DFT results

[r2SCAN+rVV10] HBr/GeO2(110) (rutile, 3.7 molecules nm⁻² adsorbed on the clean surface), removal of one surface atom as GeBr4(g), cell area 1.07 nm² (remark: not checked against measurements; an upper bound; sensitive to the slab's thickness): energy cost of removal at the easiest site found, with any ligands abstracted from the surface = 4.87 eV
[ωB97M-V/SMD//B3LYP-D4 with no outer waters] aqueous-phase [WO(C2O4)(OH)(H2O)2], distorted octahedral, doublet, ligand bound by 2 carboxyl O; ligand, in any protonation state: oxalate: IAO charge on W = 1.92 e, q_IAO(oxalate) = -1.25 e, IAO charge on the hydroxide ligand = -0.44 e, O(oxo) IAO charge = -0.62 e, mean net charge per inner-sphere water molecule in the intrinsic atomic orbital basis = 0.20 e, IAO charge on the most positive H = 0.458 e
[HSE06 on r2SCAN geometries] low-density non-crystalline InGaZnO4 (mass density 5.24 g/cm³), metal atom (of those within 4 Å) whose 1s level changes most at an O vacancy (charge +2) (remark: such values missed their lab check, which had only other elements; a learned potential made the glass; some sites aren't minima in HSE06; some sites include a lasting rearrangement of the glass): mean magnitude of the ¹¹⁵In quadrupolar coupling constant C_Q over 6 sites where that atom is In = 392 MHz, lowest absolute value of C_Q(¹¹⁵In) across 6 sites occupied by indium = 282 MHz, upper end of the range of ¹¹⁵In C_Q magnitudes at 6 indium sites = 703 MHz, 1σ variation over 6 In sites in the unsigned ¹¹⁵In NMR quadrupolar coupling C_Q = 158 MHz
[PBEsol at r2SCAN's lattice] cubic Sc2O3, Al_Sc-v_Sc associate, C1 geometry, q = 0: mean separation of the defect's aluminum atom from 2 neighbouring oxygen atoms = 1.830 Å, d(O–O) at the defect = 1.336 Å
[ωB97M-V//ωB97X-D3(BJ)] reactant complex (RC) for the ligand-exchange reaction TaH(CH3)2Cl2 + BH3 → TaH2(CH3)Cl2 + BH2CH3 in the gas phase, 2S+1 = 1 (remark: not checked against measurements): H_rel (298 K, separated reactants as zero) = -142.4 kJ mol⁻¹
[r2SCAN+rVV10] α-cristobalite SiO2(101) with single silanols (one OH per surface Si) at 4.9 per nm², reaction O-SiHMe2* + O3 → O-SiMe2(OOOH)* (oxidant's insertion; following O-H* + SiH2Me2 → O-SiHMe2* + H2; the grafted Si is bonded to one O of the surface), surface supercell of 1.63 nm² (remark: not checked against measurements; one determinant describes ozone poorly): Ea from the adsorbed state = 0.06 eV, transition-state energy relative to the separated reactants = -0.31 eV, ΔE‡_rev = 3.59 eV, energetic span δE, max(Ej − Ei) with state j after state i = 0.06 eV
[DFT (r2SCAN)] O2 Zr1 (Pca2_1), polar orthorhombic, axes b < c < a, uniaxial tension along [010], other stresses relaxed: transverse strain perpendicular to the loading direction and to [100] at 1% tensile strain = -0.2 %, transverse strain perpendicular to the loading direction and to [100] at 2.5% tensile strain = -0.6 %, transverse strain perpendicular to the loading direction and to [100] at 5% tensile strain = -1.2 %, transverse strain perpendicular to the loading direction and to [100] at 7.5% tensile strain = -1.8 %, transverse strain perpendicular to the loading direction and to [100] at 10% tensile strain = -2.4 %, transverse strain perpendicular to the loading direction and to [100] at 12.5% tensile strain = -3.0 %
[ωB97X-D3(BJ)] gaseous LaCp2H⁺, doublet, rearranged, cation of: bis(cyclopentadienyl)hydridolanthanum: E_ZPE = 4.848 eV
[r2SCAN ΔSCF on r2SCAN+rVV10 geometries] pristine (0001) facet of hexagonal-phase La2O3, O atom (bonded to H and C, and to La of the surface; donating an H bond to O) of intact adsorbed hexafluoroacetylacetone (enol), θ = 0.83 nm⁻² (remark: not checked against measurements): initial-state part of the O 1s shift (relative to O bonded to H and C in gaseous Hhfac) = -1.94 eV
[r2SCAN+rVV10] clean (100) surface of MgO, ligand transfer O* + SiF4 → O-SiF3* + F*, which hands F to a top Mg atom (originally bonded to 5 O), cell area 1.41 nm² (remark: the saddle covers only a later part of the step; the saddle may be that of another motion): interatomic F-Mg distance in the activated complex (bond made by the reaction) = 2.03 Å, interatomic Si-O distance in the activated complex (bond made by the reaction) = 1.59 Å, Si-F separation at the saddle point (bond broken in the reaction) = 3.96 Å, lower bound on the imaginary frequency of the transition state = 27 cm⁻¹
[r2SCAN on r2SCAN+rVV10 geometries] bare NiSi(010), in the setting Pnma, whose b is the shortest axis, surface Si atom (bonded to 4 Ni and Si, and to C of the adsorbate; 0.1 Å above the adsorbate-free surface's top heavy atom) beside adsorbed MgCp2 (with a ligand detached from its metal), coverage 0.89 per nm² (remark: the thin slab distorts; the surface is metastable, as it has a lower form; partly dissociated, with a bond stretched by over 18%; at best metastable, as a reacted form is lower): net Bader charge of the silicon atom in the ground state = 0.81 e, Bader charge on Si in the core-hole state, including the charge of the hole = -0.04 e
[r2SCAN+rVV10//rev-vdW-DF2] decomposition of surface-bound Rh(CH2CHCH2)(CO)2 to surface-bound Rh(CH2CHCH)(CO)2 and H on Rh(111) with 7.9 coadsorbed O atoms per nm², A = 1.01 nm² (remark: the same calculation in rev-vdW-DF2 missed its lab check on clean surfaces' barriers; the barrier may be too high, as the path starts above the reactants' lowest state; the layer rearranges into a higher form than its reference, and a lower one may exist; the search may have missed a lower arrangement of the layer; the slab's lower magnetic state isn't used): transition-state level on the energy profile, with the gas-phase reactant as zero = -0.99 eV, transition-state destabilisation relative to the clean surface, both energies referenced to the gas (positive = less stable) = 2.22 eV